Computed values

Cs$_{4}$Cu$_{6}$O$_{5}$ (space group P31m, no. 157) / r2SCAN+U / magnetic moment 0.00 μ_B/atom